Relaxed structures from a DFT study of In on Hf's site next to interstitial Li in HfO2 (P21/c)

They can include metastable forms and reference structures, such as a clean host or a free molecule. Learned potentials proposed many of the starting structures, and made any amorphous part.

A periodic cell (Hf47InLiO96, charge +1, net moment 1 μB), relaxed in HSE06:
145
Lattice="-4.2463 10.3485 -5.2284 4.2463 10.3485 5.2284 11.134 -5.1742 -5.2284" pbc="T T T"
Hf 7.783 7.575 -8.94
O 6.203 6.427 -7.96
O 6.686 3.912 -7.724
O 6.659 9.097 -7.723
O 8.548 1.689 -7.054
O 8.519 6.889 -7.051
O 3.384 6.886 -7.046
Hf 5.127 2.785 -6.75
Hf 5.111 7.968 -6.763
Hf -0.043 7.986 -6.74
Hf 7.379 0.188 -6.315
Hf 2.235 5.369 -6.317
Hf 7.338 5.395 -6.32
Hf 2.213 10.576 -6.309
Hf 7.339 10.568 -6.319
O 9.077 -0.942 -6.021
O 3.938 4.29 -6.03
O 9.046 4.295 -6.022
O -1.225 9.465 -6.017
O 3.923 9.467 -6.044
O 9.043 9.477 -6.024
O 5.761 6.507 -5.35
O 10.849 -3.794 -5.325
O 5.785 1.312 -5.344
O 10.899 1.346 -5.338
O 0.644 6.504 -5.347
O 10.89 6.508 -5.338
O 0.638 11.683 -5.339
O 5.769 11.684 -5.346
O 10.888 11.691 -5.336
Li 8.985 -2.775 -5.079
O 6.246 3.835 -5.115
O 1.104 9.023 -5.111
O 6.24 9.017 -5.119
O 8.104 0.863 -4.441
O 2.951 6.045 -4.431
O 8.079 6.055 -4.439
O -2.178 11.247 -4.447
O 8.08 11.23 -4.433
O 2.973 11.258 -4.445
Hf 9.843 -0.196 -4.154
Hf 4.681 10.139 -4.159
Hf 9.782 4.947 -4.145
Hf 4.685 4.961 -4.142
Hf -0.461 10.149 -4.137
Hf 9.782 10.135 -4.128
Hf 9.814 15.287 -4.127
Hf 6.904 2.358 -3.707
Hf 12.033 2.382 -3.701
Hf 6.899 7.546 -3.705
Hf 11.967 7.522 -3.729
Hf 1.802 7.573 -3.692
Hf 1.764 12.727 -3.687
Hf 6.909 12.728 -3.709
Hf 12.038 12.726 -3.689
O 8.633 -1.778 -3.488
O 3.512 3.459 -3.425
O 8.61 3.461 -3.409
O 8.61 8.642 -3.403
O -1.647 8.669 -3.394
O 3.499 8.655 -3.415
O -1.63 13.825 -3.406
O 8.614 13.822 -3.407
O 3.45 13.869 -3.329
O 5.334 1.246 -2.726
O 10.467 1.264 -2.73
O 5.33 6.433 -2.731
O 10.431 6.419 -2.73
O 0.212 6.48 -2.717
O 0.202 11.619 -2.723
O 5.327 11.61 -2.738
O 10.467 11.601 -2.726
O 5.299 16.756 -2.705
O 0.734 3.99 -2.593
O 5.796 -1.268 -2.487
O 5.812 3.915 -2.499
O 10.928 3.921 -2.503
O 0.683 9.11 -2.5
O 5.812 9.096 -2.506
O 10.934 9.081 -2.503
O 0.675 14.278 -2.485
O 5.811 14.253 -2.514
O 2.519 1.724 -1.829
O 7.653 1.695 -1.832
O 12.773 1.716 -1.816
O 2.532 6.897 -1.821
O 7.651 6.869 -1.826
O 12.732 6.93 -1.828
O 2.539 12.033 -1.824
O 7.651 12.05 -1.825
O 2.544 17.157 -1.826
Hf 4.237 2.807 -1.524
Hf 9.36 2.797 -1.532
Hf -0.887 7.992 -1.524
Hf 4.246 7.974 -1.525
Hf 9.358 7.966 -1.524
Hf 4.273 13.091 -1.539
Hf -0.91 13.158 -1.529
Hf 1.325 0.236 -1.086
Hf 1.344 5.397 -1.073
Hf 6.461 5.386 -1.087
Hf 11.578 5.389 -1.102
Hf 6.48 10.546 -1.098
Hf 1.34 10.562 -1.081
Hf 1.262 15.762 -1.07
O 3.064 4.309 -0.802
O 8.159 4.264 -0.773
O 13.293 4.312 -0.788
O 3.053 9.465 -0.797
O 8.181 9.454 -0.789
O 2.959 14.533 -0.678
O 4.898 6.505 -0.11
O 10.004 6.497 -0.095
O 4.917 11.663 -0.134
O 5.369 3.844 0.124
O 10.495 3.85 0.108
O 0.236 9.026 0.114
O 5.376 9.009 0.114
O 10.495 8.999 0.125
O 0.201 14.199 0.116
O 5.361 14.198 0.065
O 0.231 19.381 0.123
O 0.32 3.917 0.164
O 2.106 6.089 0.79
O 7.216 6.065 0.781
O 12.337 6.103 0.782
O 2.077 11.225 0.804
O 7.23 11.226 0.78
O 2.108 16.451 0.769
Hf 8.908 4.948 1.084
Hf 3.796 4.966 1.086
Hf 3.799 10.119 1.076
Hf 8.926 10.134 1.084
Hf 3.875 15.415 1.077
Hf 6.022 7.537 1.529
Hf 6.063 12.723 1.491
O 2.598 13.851 1.526
Hf 11.041 7.544 1.585
O 7.733 8.639 1.835
O 2.605 8.657 1.83
O 4.514 11.569 2.444
O 4.443 6.439 2.512
O 4.93 9.08 2.74
In 3.473 13.133 3.495
Hf 3.342 7.996 3.702

A periodic cell (Hf47InLiO96), relaxed in HSE06:
145
Lattice="-4.2463 10.3485 -5.2284 4.2463 10.3485 5.2284 11.134 -5.1742 -5.2284" pbc="T T T"
Hf 7.783 7.574 -8.933
O 6.205 6.424 -7.952
O 6.688 3.912 -7.726
O 6.658 9.094 -7.715
O 8.54 1.69 -7.049
O 3.371 6.888 -7.031
O 8.522 6.893 -7.042
Hf 5.123 2.788 -6.752
Hf 5.107 7.961 -6.757
Hf -0.044 7.988 -6.734
Hf 7.382 0.188 -6.303
Hf 2.212 5.37 -6.304
Hf 7.346 5.392 -6.318
Hf 2.211 10.569 -6.307
Hf 7.342 10.566 -6.312
O 3.93 9.473 -6.052
O 9.06 -0.939 -5.968
O 3.939 4.297 -6.033
O 9.057 4.298 -6.028
O -1.214 9.491 -6.025
O 9.051 9.472 -6.023
O 10.847 -3.795 -5.316
O 5.787 1.316 -5.343
O 10.894 1.342 -5.336
O 0.651 6.519 -5.339
O 5.766 6.504 -5.347
O 10.897 6.511 -5.333
O 0.638 11.687 -5.339
O 5.767 11.677 -5.345
O 10.894 11.689 -5.34
Li 8.969 -2.791 -5.083
O 6.251 3.835 -5.117
O 1.101 9.028 -5.107
O 6.24 9.013 -5.114
O 8.097 0.864 -4.418
O 2.953 6.035 -4.421
O 8.08 6.048 -4.43
O -2.183 11.244 -4.437
O 2.951 11.214 -4.428
O 8.084 11.227 -4.43
Hf 9.836 -0.203 -4.142
Hf 4.683 4.959 -4.145
Hf 9.799 4.959 -4.142
Hf -0.464 10.145 -4.135
Hf 4.675 10.132 -4.15
Hf 9.801 10.137 -4.137
Hf 9.812 15.282 -4.127
Hf 6.905 2.366 -3.702
Hf 12.038 2.377 -3.702
Hf 1.775 7.549 -3.697
Hf 6.903 7.549 -3.7
Hf 12.027 7.555 -3.693
Hf 1.765 12.72 -3.7
Hf 6.897 12.72 -3.703
Hf 12.032 12.714 -3.7
O 8.63 -1.79 -3.473
O 3.53 3.441 -3.434
O 8.621 3.457 -3.416
O 3.496 8.633 -3.426
O 8.617 8.639 -3.409
O -1.645 8.653 -3.406
O -1.626 13.823 -3.405
O 3.495 13.783 -3.433
O 8.613 13.814 -3.407
O 5.337 1.245 -2.726
O 10.468 1.265 -2.723
O 0.191 6.449 -2.727
O 5.331 6.43 -2.731
O 10.434 6.423 -2.722
O 0.194 11.607 -2.723
O 5.331 11.599 -2.739
O 10.463 11.605 -2.729
O 5.286 16.758 -2.701
O 0.783 3.975 -2.586
O 5.799 -1.267 -2.484
O 5.818 3.919 -2.5
O 10.933 3.92 -2.504
O 0.679 9.101 -2.498
O 5.805 9.091 -2.505
O 10.929 9.093 -2.496
O 0.686 14.265 -2.499
O 5.81 14.262 -2.515
O 2.524 1.724 -1.82
O 7.644 1.713 -1.811
O 12.778 1.709 -1.817
O 2.517 6.896 -1.819
O 7.642 6.887 -1.812
O 12.715 6.914 -1.769
O 2.509 12.067 -1.808
O 7.648 12.056 -1.819
O 2.5 17.257 -1.811
In -0.78 2.808 -1.725
Hf 4.238 2.807 -1.528
Hf 9.362 2.8 -1.531
Hf -0.886 7.979 -1.529
Hf 4.233 7.974 -1.533
Hf 9.362 7.97 -1.526
Hf 4.233 13.149 -1.537
Hf -0.893 13.156 -1.523
Hf 1.321 0.241 -1.085
Hf 1.335 5.386 -1.087
Hf 6.459 5.389 -1.088
Hf 11.573 5.383 -1.094
Hf 1.333 10.567 -1.078
Hf 6.462 10.559 -1.099
Hf 1.332 15.74 -1.093
O 3.08 14.693 -0.856
O 3.07 4.313 -0.809
O 8.179 4.301 -0.805
O 13.295 4.298 -0.784
O 3.053 9.476 -0.806
O 8.182 9.469 -0.802
O 4.894 6.512 -0.118
O 9.999 6.496 -0.086
O 4.9 11.68 -0.136
O 5.372 3.845 0.115
O 10.49 3.837 0.111
O 0.241 9.023 0.114
O 5.371 9.018 0.111
O 10.491 8.997 0.13
O 0.232 14.2 0.113
O 5.375 14.187 0.077
O 0.236 19.38 0.122
O 0.319 3.916 0.172
O 7.196 6.041 0.808
O 2.103 6.081 0.789
O 12.328 6.086 0.806
O 2.078 11.219 0.817
O 7.22 11.221 0.782
O 2.089 16.425 0.775
Hf 8.904 4.941 1.083
Hf 3.797 4.967 1.083
Hf 3.8 10.127 1.078
Hf 8.921 10.138 1.078
Hf 3.809 15.334 1.052
Hf 6.02 7.551 1.527
Hf 6.054 12.728 1.497
Hf 11.033 7.538 1.593
O 2.592 13.848 1.689
O 2.612 8.648 1.824
O 7.746 8.634 1.816
O 4.45 6.429 2.5
O 4.516 11.564 2.454
O 4.927 9.085 2.737
Hf 3.354 7.982 3.703

A periodic cell (Hf47InLiO96, charge +1, net moment 1 μB), relaxed in DD-r2SCAN (22% exact exchange):
145
Lattice="-4.2408 10.328 -5.2028 4.2408 10.328 5.2028 11.0645 -5.164 -5.2028" pbc="T T T"
Hf 7.715 7.562 -8.902
O 6.144 6.412 -7.914
O 6.637 3.907 -7.69
O 6.612 9.077 -7.692
O 8.469 1.707 -7
O 3.328 6.89 -6.985
O 8.443 6.897 -6.998
Hf 5.083 2.775 -6.715
Hf 5.068 7.945 -6.729
Hf -0.061 7.963 -6.703
Hf 7.324 0.184 -6.279
Hf 2.196 5.353 -6.281
Hf 7.285 5.38 -6.289
Hf 7.285 10.54 -6.291
Hf 2.182 10.55 -6.276
O 9.023 -0.921 -5.992
O 3.911 4.298 -6.018
O 9.004 4.313 -6.012
O -1.226 9.46 -6.005
O 3.901 9.469 -6.032
O 9.007 9.481 -6.016
O 10.773 -3.782 -5.299
O 5.734 1.311 -5.31
O 10.822 1.347 -5.306
O 0.608 6.486 -5.313
O 5.71 6.492 -5.318
O 10.826 6.508 -5.305
O 0.614 11.659 -5.307
O 5.721 11.658 -5.317
O 10.788 11.688 -5.304
Li 8.918 -2.786 -5.075
O 6.207 3.825 -5.096
O 1.089 8.998 -5.09
O 6.203 8.992 -5.103
O 8.035 0.843 -4.395
O 2.901 6.001 -4.386
O 8.014 6.022 -4.399
O -2.194 11.202 -4.407
O 2.926 11.205 -4.389
O 8.013 11.178 -4.391
Hf 9.779 -0.2 -4.133
Hf 4.65 4.951 -4.122
Hf 9.734 4.951 -4.123
Hf -0.47 10.129 -4.116
Hf 4.647 10.112 -4.142
Hf 9.726 10.114 -4.103
Hf 9.758 15.265 -4.108
Hf 6.861 2.36 -3.688
Hf 11.959 2.379 -3.686
Hf 6.854 7.531 -3.687
Hf 11.945 7.533 -3.703
Hf 1.772 7.552 -3.675
Hf 1.744 12.709 -3.671
Hf 6.873 12.704 -3.701
Hf 11.963 12.705 -3.669
O 8.587 -1.792 -3.476
O 3.505 3.421 -3.433
O 8.578 3.436 -3.414
O -1.634 8.624 -3.397
O 3.488 8.603 -3.426
O 8.573 8.602 -3.406
O -1.615 13.769 -3.414
O 3.456 13.801 -3.351
O 8.582 13.77 -3.413
O 5.297 1.24 -2.706
O 10.4 1.257 -2.712
O 5.289 6.416 -2.713
O 10.374 6.41 -2.711
O 0.186 6.452 -2.697
O 0.195 11.591 -2.704
O 5.292 11.579 -2.725
O 10.399 11.576 -2.707
O 5.257 16.716 -2.686
O 0.758 3.982 -2.581
O 5.763 -1.264 -2.473
O 5.783 3.909 -2.494
O 10.876 3.916 -2.499
O 0.678 9.091 -2.492
O 5.781 9.078 -2.503
O 10.881 9.069 -2.496
O 5.791 14.225 -2.511
O 0.665 14.26 -2.486
O 2.491 1.737 -1.803
O 7.594 1.717 -1.797
O 12.684 1.738 -1.788
O 2.493 6.907 -1.792
O 7.594 6.878 -1.799
O 12.651 6.932 -1.784
O 7.591 12.046 -1.798
O 2.498 12.072 -1.765
O 2.51 17.129 -1.801
Hf 4.282 13.029 -1.554
Hf 4.215 2.794 -1.52
Hf 9.315 2.787 -1.528
Hf 9.318 7.942 -1.521
Hf -0.887 7.973 -1.513
Hf 4.22 7.952 -1.522
Hf -0.906 13.123 -1.523
Hf 1.309 0.235 -1.082
Hf 1.331 5.378 -1.07
Hf 6.426 5.371 -1.085
Hf 11.513 5.38 -1.101
Hf 1.329 10.539 -1.072
Hf 6.455 10.51 -1.092
Hf 1.193 15.757 -1.083
O 3.066 4.321 -0.821
O 8.138 4.282 -0.797
O 13.238 4.329 -0.803
O 3.059 9.478 -0.824
O 8.162 9.453 -0.804
O 2.98 14.603 -0.807
O 4.866 6.492 -0.106
O 9.948 6.484 -0.088
O 4.894 11.629 -0.133
O 5.353 3.83 0.116
O 10.453 3.836 0.1
O 0.246 9.01 0.106
O 5.36 8.982 0.104
O 10.454 8.975 0.123
O 0.227 14.183 0.104
O 5.311 14.155 0.052
O 0.237 19.345 0.116
O 0.323 3.906 0.154
O 7.167 6.027 0.796
O 2.082 6.052 0.806
O 12.268 6.076 0.797
O 2.057 11.168 0.825
O 7.183 11.175 0.797
O 2.063 16.383 0.776
Hf 8.874 4.94 1.073
Hf 3.778 4.956 1.073
Hf 3.79 10.101 1.069
Hf 8.89 10.115 1.083
Hf 3.832 15.367 1.096
Hf 5.996 7.524 1.515
Hf 6.033 12.699 1.484
O 2.629 13.789 1.525
Hf 10.991 7.529 1.581
O 2.612 8.616 1.795
O 7.715 8.595 1.808
O 4.495 11.542 2.435
O 4.409 6.432 2.501
O 4.921 9.062 2.719
In 3.458 13.123 3.459
Hf 3.325 7.992 3.681

A periodic cell (Hf47InLiO96), relaxed in DD-r2SCAN (22% exact exchange):
145
Lattice="-4.2408 10.328 -5.2028 4.2408 10.328 5.2028 11.0645 -5.164 -5.2028" pbc="T T T"
Hf 7.717 7.56 -8.89
O 6.144 6.408 -7.907
O 6.639 3.906 -7.692
O 6.609 9.076 -7.684
O 8.464 1.705 -6.996
O 3.321 6.893 -6.978
O 8.445 6.899 -6.989
Hf 5.08 2.779 -6.717
Hf 5.063 7.942 -6.722
Hf -0.063 7.968 -6.699
Hf 7.324 0.184 -6.271
Hf 2.181 5.356 -6.273
Hf 7.289 5.378 -6.286
Hf 2.18 10.544 -6.275
Hf 7.285 10.541 -6.281
O 9.008 -0.924 -5.954
O 3.916 4.309 -6.021
O 9.009 4.309 -6.015
O -1.212 9.492 -6.013
O 3.906 9.474 -6.037
O 9.003 9.473 -6.01
O 10.77 -3.788 -5.286
O 5.736 1.316 -5.31
O 10.818 1.338 -5.305
O 0.626 6.508 -5.307
O 5.716 6.493 -5.314
O 10.822 6.499 -5.301
O 0.612 11.665 -5.306
O 5.717 11.655 -5.313
O 10.818 11.666 -5.308
Li 8.905 -2.798 -5.065
O 6.211 3.826 -5.096
O 1.087 9.007 -5.086
O 6.201 8.993 -5.094
O 8.029 0.843 -4.378
O 2.911 6.003 -4.381
O 8.013 6.016 -4.39
O -2.201 11.199 -4.397
O 2.909 11.171 -4.387
O 8.017 11.184 -4.39
Hf 9.774 -0.203 -4.121
Hf 4.649 4.953 -4.123
Hf 9.741 4.952 -4.121
Hf -0.474 10.127 -4.114
Hf 4.641 10.115 -4.127
Hf 9.743 10.119 -4.116
Hf 9.755 15.254 -4.106
Hf 6.859 2.365 -3.683
Hf 11.966 2.374 -3.684
Hf 1.754 7.538 -3.679
Hf 6.856 7.536 -3.682
Hf 11.959 7.542 -3.674
Hf 1.744 12.697 -3.681
Hf 6.851 12.698 -3.684
Hf 11.96 12.691 -3.681
O 8.584 -1.799 -3.466
O 3.517 3.412 -3.436
O 8.582 3.43 -3.416
O -1.633 8.614 -3.407
O 3.483 8.595 -3.427
O 8.579 8.601 -3.41
O 3.482 13.734 -3.433
O -1.615 13.774 -3.407
O 8.573 13.768 -3.406
O 5.295 1.241 -2.706
O 10.401 1.259 -2.704
O 0.176 6.433 -2.709
O 5.29 6.415 -2.712
O 10.372 6.408 -2.702
O 0.178 11.581 -2.704
O 5.29 11.575 -2.719
O 10.396 11.579 -2.709
O 5.246 16.723 -2.682
O 0.776 3.969 -2.576
O 5.766 -1.261 -2.475
O 5.788 3.913 -2.492
O 10.879 3.913 -2.496
O 0.674 9.084 -2.49
O 5.776 9.075 -2.497
O 10.875 9.076 -2.487
O 0.681 14.238 -2.492
O 5.779 14.236 -2.507
O 2.49 1.742 -1.792
O 7.586 1.73 -1.782
O 12.695 1.724 -1.79
O 2.485 6.904 -1.791
O 7.585 6.893 -1.784
O 2.477 12.064 -1.78
O 7.59 12.053 -1.79
O 2.467 17.243 -1.782
In -0.777 2.803 -1.711
O 12.642 6.916 -1.745
Hf 4.214 2.797 -1.52
Hf 9.313 2.791 -1.522
Hf -0.885 7.959 -1.52
Hf 4.209 7.955 -1.524
Hf 9.313 7.951 -1.517
Hf -0.892 13.125 -1.514
Hf 4.208 13.119 -1.528
Hf 1.308 0.237 -1.08
Hf 1.325 5.373 -1.083
Hf 6.423 5.375 -1.082
Hf 11.512 5.37 -1.089
Hf 1.322 10.542 -1.073
Hf 6.426 10.534 -1.092
Hf 1.321 15.704 -1.087
O 3.076 14.684 -0.869
O 3.068 4.325 -0.824
O 8.151 4.312 -0.817
O 13.24 4.306 -0.796
O 3.05 9.477 -0.82
O 8.154 9.471 -0.816
O 4.863 6.5 -0.111
O 9.944 6.485 -0.08
O 4.869 11.657 -0.129
O 5.352 3.834 0.11
O 10.446 3.829 0.107
O 0.246 9.001 0.109
O 5.351 8.998 0.106
O 10.446 8.976 0.125
O 0.238 14.169 0.109
O 5.354 14.155 0.073
O 0.241 19.338 0.116
O 0.32 3.9 0.159
O 2.08 6.047 0.803
O 7.148 6.007 0.824
O 12.262 6.062 0.814
O 2.056 11.176 0.83
O 7.171 11.176 0.799
O 2.066 16.369 0.791
Hf 3.795 15.305 1.049
Hf 8.865 4.934 1.08
Hf 3.783 4.959 1.078
Hf 3.786 10.11 1.074
Hf 8.881 10.12 1.075
Hf 5.992 7.538 1.521
Hf 6.026 12.704 1.49
Hf 10.982 7.526 1.586
O 2.603 13.796 1.665
O 2.618 8.609 1.797
O 7.728 8.594 1.789
O 4.494 11.54 2.448
O 4.428 6.413 2.493
O 4.916 9.069 2.719
Hf 3.349 7.961 3.686

A periodic cell (Hf47InLiO96), relaxed in r2SCAN:
145
Lattice="-4.2421 10.3633 -5.2226 4.2421 10.3633 5.2226 11.0983 -5.1817 -5.2226" pbc="T T T"
Hf 7.748 7.581 -8.925
O 6.168 6.429 -7.939
O 6.67 3.919 -7.719
O 6.641 9.108 -7.712
O 8.495 1.713 -7.02
O 3.342 6.917 -7.002
O 8.478 6.922 -7.013
Hf 5.104 2.793 -6.741
Hf -0.051 8 -6.723
Hf 5.087 7.975 -6.746
Hf 7.349 0.191 -6.297
Hf 2.196 5.378 -6.3
Hf 7.314 5.401 -6.312
Hf 2.194 10.585 -6.3
Hf 7.31 10.582 -6.307
O 3.923 9.506 -6.062
O 9.034 -0.921 -5.976
O 3.933 4.324 -6.046
O 9.037 4.325 -6.04
O -1.206 9.525 -6.038
O 9.032 9.505 -6.036
O 10.803 -3.804 -5.305
O 5.753 1.321 -5.333
O 10.848 1.344 -5.327
O 0.633 6.531 -5.33
O 5.734 6.516 -5.336
O 10.852 6.523 -5.324
O 0.619 11.705 -5.329
O 5.734 11.695 -5.336
O 10.848 11.707 -5.331
Li 8.937 -2.812 -5.082
O 6.237 3.838 -5.113
O 1.102 9.037 -5.103
O 6.227 9.023 -5.112
O 8.055 0.847 -4.391
O 2.926 6.023 -4.395
O 8.04 6.036 -4.404
O -2.194 11.238 -4.411
O 2.924 11.209 -4.401
O 8.044 11.222 -4.404
Hf 9.803 -0.207 -4.134
Hf 4.668 4.965 -4.137
Hf 9.771 4.964 -4.135
Hf 4.66 10.144 -4.142
Hf 9.773 10.149 -4.13
Hf -0.465 10.157 -4.127
Hf 9.785 15.3 -4.119
Hf 6.878 2.368 -3.698
Hf 11.997 2.377 -3.699
Hf 1.762 7.559 -3.695
Hf 6.876 7.557 -3.698
Hf 11.989 7.563 -3.691
Hf 1.752 12.736 -3.697
Hf 6.871 12.736 -3.7
Hf 11.992 12.73 -3.697
O 8.607 -1.804 -3.479
O 3.53 3.423 -3.452
O 8.605 3.442 -3.431
O -1.633 8.644 -3.422
O 3.495 8.624 -3.441
O 8.602 8.63 -3.425
O -1.615 13.821 -3.422
O 3.493 13.782 -3.448
O 8.597 13.814 -3.421
O 5.308 1.244 -2.719
O 10.426 1.263 -2.716
O 5.303 6.437 -2.724
O 10.395 6.429 -2.715
O 0.177 6.456 -2.721
O 0.18 11.62 -2.716
O 5.303 11.613 -2.732
O 10.421 11.618 -2.722
O 5.258 16.778 -2.694
O 0.792 3.987 -2.589
O 5.787 -1.265 -2.482
O 5.808 3.928 -2.499
O 10.911 3.927 -2.503
O 0.684 9.116 -2.497
O 5.796 9.107 -2.504
O 10.907 9.108 -2.495
O 0.69 14.287 -2.499
O 5.801 14.285 -2.515
O 2.5 1.748 -1.796
O 7.608 1.736 -1.786
O 12.729 1.73 -1.794
O 2.495 6.927 -1.795
O 7.607 6.917 -1.789
O 12.671 6.939 -1.752
O 2.487 12.105 -1.785
O 7.612 12.094 -1.794
O 2.478 17.302 -1.786
In -0.772 2.818 -1.717
Hf 4.227 2.812 -1.524
Hf 9.338 2.805 -1.526
Hf -0.883 7.991 -1.524
Hf 4.224 7.987 -1.528
Hf 9.338 7.983 -1.521
Hf -0.89 13.176 -1.518
Hf 4.222 13.169 -1.533
Hf 1.313 0.241 -1.084
Hf 1.328 5.397 -1.089
Hf 6.437 5.398 -1.088
Hf 11.537 5.392 -1.095
Hf 1.325 10.583 -1.078
Hf 6.44 10.575 -1.099
Hf 1.324 15.763 -1.093
O 3.082 14.734 -0.875
O 3.074 4.34 -0.829
O 8.169 4.327 -0.823
O 13.27 4.321 -0.801
O 3.056 9.51 -0.825
O 8.172 9.503 -0.821
O 4.871 6.523 -0.113
O 9.962 6.507 -0.083
O 4.877 11.698 -0.132
O 5.368 3.847 0.113
O 10.472 3.84 0.109
O 0.25 9.031 0.112
O 5.367 9.028 0.109
O 10.472 9.006 0.128
O 0.242 14.217 0.11
O 5.37 14.203 0.074
O 0.245 19.403 0.12
O 0.323 3.911 0.16
O 7.164 6.028 0.829
O 2.085 6.067 0.809
O 12.287 6.079 0.822
O 2.062 11.215 0.834
O 7.188 11.213 0.804
O 2.071 16.426 0.796
Hf 8.885 4.946 1.085
Hf 3.792 4.971 1.084
Hf 3.794 10.139 1.079
Hf 8.902 10.15 1.08
Hf 3.805 15.355 1.052
Hf 6.002 7.559 1.525
Hf 6.037 12.743 1.492
Hf 11.002 7.548 1.591
O 2.602 13.846 1.667
O 2.619 8.638 1.802
O 7.74 8.624 1.794
O 4.431 6.435 2.501
O 4.5 11.577 2.455
O 4.927 9.1 2.732
Hf 3.352 7.994 3.702

A periodic cell (Hf47InLiO96, charge +1, net moment 1 μB), relaxed in HSEsol:
145
Lattice="-4.2175 10.3054 -5.1754 4.2175 10.3054 5.1754 11.0328 -5.1527 -5.1754" pbc="T T T"
Hf 7.7 7.541 -8.851
O 6.131 6.396 -7.87
O 6.628 3.899 -7.657
O 6.6 9.06 -7.659
O 8.446 1.712 -6.954
O 8.415 6.893 -6.951
O 3.327 6.887 -6.948
Hf 5.078 2.774 -6.682
Hf 5.063 7.935 -6.694
Hf -0.046 7.953 -6.673
Hf 7.301 0.187 -6.251
Hf 2.204 5.347 -6.254
Hf 7.263 5.371 -6.257
Hf 7.263 10.522 -6.257
Hf 2.182 10.531 -6.246
O 9.004 -0.914 -5.983
O 3.918 4.305 -5.997
O 8.983 4.31 -5.991
O -1.205 9.454 -5.984
O 3.901 9.456 -6.008
O 8.981 9.471 -5.993
O 10.742 -3.78 -5.264
O 5.72 1.31 -5.28
O 10.791 1.34 -5.275
O 0.625 6.482 -5.285
O 5.698 6.483 -5.285
O 10.782 6.483 -5.275
O 0.617 11.637 -5.275
O 5.706 11.639 -5.283
O 10.78 11.644 -5.271
O 6.195 3.816 -5.075
O 1.096 8.982 -5.07
O 6.19 8.976 -5.081
Li 8.896 -2.787 -5.041
O 8.01 0.828 -4.37
O 2.901 5.987 -4.358
O 7.985 5.996 -4.367
O 7.984 11.149 -4.359
O -2.186 11.166 -4.374
O 2.925 11.18 -4.373
Hf 9.754 -0.201 -4.114
Hf 4.644 4.94 -4.1
Hf 9.701 4.927 -4.105
Hf -0.459 10.104 -4.095
Hf 4.64 10.096 -4.117
Hf 9.698 10.092 -4.086
Hf 9.731 15.223 -4.088
Hf 6.837 2.349 -3.671
Hf 11.921 2.37 -3.664
Hf 1.776 7.54 -3.657
Hf 6.832 7.514 -3.669
Hf 11.864 7.493 -3.692
Hf 1.739 12.672 -3.651
Hf 6.841 12.674 -3.673
Hf 11.925 12.671 -3.652
O 8.564 -1.791 -3.468
O 3.499 3.411 -3.42
O 8.555 3.414 -3.406
O -1.618 8.598 -3.388
O 3.485 8.586 -3.409
O 8.554 8.57 -3.4
O -1.601 13.733 -3.403
O 8.555 13.734 -3.401
O 3.434 13.782 -3.324
O 5.277 1.239 -2.689
O 10.366 1.253 -2.694
O 0.2 6.446 -2.679
O 5.274 6.402 -2.693
O 10.337 6.389 -2.692
O 10.365 11.548 -2.688
O 0.188 11.564 -2.686
O 5.273 11.556 -2.702
O 5.244 16.682 -2.67
O 0.736 3.975 -2.576
O 5.749 -1.257 -2.471
O 5.768 3.901 -2.487
O 10.841 3.908 -2.49
O 10.846 9.047 -2.489
O 0.682 9.073 -2.487
O 5.768 9.06 -2.494
O 0.673 14.221 -2.472
O 5.765 14.198 -2.499
O 2.476 1.747 -1.785
O 7.567 1.72 -1.787
O 12.641 1.74 -1.77
O 2.49 6.9 -1.776
O 7.565 6.872 -1.782
O 12.616 6.927 -1.789
O 2.495 12.013 -1.78
O 7.562 12.034 -1.778
O 2.506 17.108 -1.784
In -0.76 2.781 -1.711
Hf 4.204 2.794 -1.511
Hf 9.285 2.785 -1.519
Hf 4.214 7.941 -1.511
Hf 9.282 7.933 -1.51
Hf -0.878 7.957 -1.508
Hf 4.236 13.038 -1.522
Hf -0.9 13.101 -1.515
Hf 1.306 0.234 -1.077
Hf 1.329 5.376 -1.065
Hf 6.401 5.363 -1.078
Hf 11.477 5.367 -1.094
Hf 1.322 10.516 -1.072
Hf 6.418 10.502 -1.089
Hf 1.243 15.694 -1.059
O 3.058 4.322 -0.823
O 8.11 4.278 -0.797
O 13.199 4.322 -0.808
O 8.133 9.449 -0.813
O 3.046 9.456 -0.818
O 2.946 14.496 -0.695
O 4.848 6.481 -0.099
O 9.914 6.473 -0.086
O 4.867 11.617 -0.123
O 5.332 3.823 0.11
O 10.417 3.832 0.096
O 0.319 3.888 0.141
O 0.243 8.983 0.101
O 5.34 8.968 0.101
O 10.414 8.958 0.113
O 0.21 14.135 0.105
O 5.323 14.135 0.055
O 0.238 19.294 0.109
O 2.069 6.029 0.809
O 7.139 6.01 0.797
O 12.224 6.057 0.792
O 2.042 11.147 0.82
O 7.149 11.146 0.799
O 2.071 16.347 0.791
Hf 3.771 4.944 1.074
Hf 8.841 4.928 1.071
Hf 3.773 10.076 1.064
Hf 8.856 10.092 1.073
Hf 3.845 15.347 1.068
Hf 5.969 7.504 1.512
Hf 6.008 12.668 1.474
O 2.607 13.754 1.477
Hf 10.946 7.514 1.568
O 2.605 8.588 1.783
O 7.69 8.571 1.787
O 4.471 11.516 2.429
O 4.4 6.408 2.496
O 4.901 9.044 2.7
Hf 3.323 7.961 3.664
